Simulation summary

Crystal; Symmetry; Case; Method; Density of states within about 0.4 eV of the Fermi energy [states/eV per atom]
Ni3Ge2; #13; substitutional Ga on the Ge site (Ga_Ge) (6-fold site), site fraction 1/12; r2SCAN+rVV10; 0.473